Simulation summary

[r²SCAN] OZr3 (P6322): elongation of the equilibrium crystal shape = 1.06, equilibrium morphology flatness = 1, weighted surface energy of the Wulff shape = 1.82 J/m^2, E_f of a 5 nm nanoparticle = -1.256 eV/atom, sphericity of the Wulff shape = 0.95
[r2SCAN+rVV10] EuGa2Te4 (Cccm): elongation of the equilibrium crystal shape = 1.51, equilibrium morphology flatness = 1.05, Wulff area fraction of the main facet family = 40 %, weighted surface energy of the Wulff shape = 0.427 J/m^2, E_f of a 5 nm nanoparticle = -0.739 eV/atom, sphericity of the Wulff shape = 0.91
[r²SCAN] Nb3W (Fm-3m): elongation of the equilibrium crystal shape = 1, equilibrium morphology flatness = 1, weighted surface energy of the Wulff shape = 2.608 J/m^2, E_f of a 5 nm nanoparticle = 0.333 eV/atom, sphericity of the Wulff shape = 0.96
[r²SCAN] B4C4Nb7 (Immm): elongation of the equilibrium crystal shape = 1.02, equilibrium morphology flatness = 1.41, Wulff area fraction of the main facet family = 62 %, weighted surface energy of the Wulff shape = 1.959 J/m^2, E_f of a 5 nm nanoparticle = -0.561 eV/atom, sphericity of the Wulff shape = 0.83
[r2SCAN+rVV10] Mg5Si2Sr (Immm): elongation of the equilibrium crystal shape = 1.05, equilibrium morphology flatness = 1.01, Wulff area fraction of the main facet family = 35 %, weighted surface energy of the Wulff shape = 0.852 J/m^2, E_f of a 5 nm nanoparticle = -0.070 eV/atom, sphericity of the Wulff shape = 0.94
[r2SCAN+rVV10] ZnBeTe2 (P-4m2): elongation of the equilibrium crystal shape = 1, equilibrium morphology flatness = 1.01, Wulff area fraction of the main facet family = 69 %, weighted surface energy of the Wulff shape = 0.489 J/m^2, E_f of a 5 nm nanoparticle = -0.377 eV/atom, sphericity of the Wulff shape = 0.90
[r2SCAN+rVV10] Ruddlesden-Popper Ba2PbO4 (I4/mmm): elongation of the equilibrium crystal shape = 1, equilibrium morphology flatness = 1.09, Wulff area fraction of the main facet family = 33 %, weighted surface energy of the Wulff shape = 0.91 J/m^2, E_f of a 5 nm nanoparticle = -2.157 eV/atom, sphericity of the Wulff shape = 0.901
[r²SCAN] CrF9Sc2 (P-3m1): elongation of the equilibrium crystal shape = 1.05, equilibrium morphology flatness = 1, Wulff area fraction of the main facet family = 62 %, weighted surface energy of the Wulff shape = 0.801 J/m^2, E_f of a 5 nm nanoparticle = -3.767 eV/atom, sphericity of the Wulff shape = 0.91
[r²SCAN] Ga2Al4O9 (P-3c1): elongation of the equilibrium crystal shape = 1, equilibrium morphology flatness = 1.17, Wulff area fraction of the main facet family = 37 %, weighted surface energy of the Wulff shape = 1.80 J/m^2, E_f of a 5 nm nanoparticle = -2.765 eV/atom, sphericity of the Wulff shape = 0.94
[r²SCAN] CaGe2LiZn2 (P-3m1): elongation of the equilibrium crystal shape = 1, equilibrium morphology flatness = 1.2, Wulff area fraction of the main facet family = 38 %, weighted surface energy of the Wulff shape = 0.73 J/m^2, E_f of a 5 nm nanoparticle = -0.322 eV/atom, sphericity of the Wulff shape = 0.92
[r²SCAN] orthorhombic RhSi: elongation of the equilibrium crystal shape = 1.04, equilibrium morphology flatness = 1.32, Wulff area fraction of the main facet family = 37 %, weighted surface energy of the Wulff shape = 1.874 J/m^2, E_f of a 5 nm nanoparticle = -0.640 eV/atom, sphericity of the Wulff shape = 0.93
[r²SCAN] CNTh2 (R-3m): elongation of the equilibrium crystal shape = 1, equilibrium morphology flatness = 1.03, weighted surface energy of the Wulff shape = 1.006 J/m^2, E_f of a 5 nm nanoparticle = -0.934 eV/atom, sphericity of the Wulff shape = 0.83